Calculated properties

HSE06 run on O2 interstitial in amorphous Ga-Zn oxide with a cation ratio of Ga:Zn = 1:1 (remark: a learned potential made the glass; not checked against measurements, and a related check on crystals missed) finished: s.d. of the 0/-2 charge transition level (CTL) among sites beside voids = 0.13 eV, s.d. of the 0/-1 charge transition level (CTL) among sites beside voids = 0.25 eV, s.d. of the -1/-2 charge transition level (CTL) among sites beside voids = 0.30 eV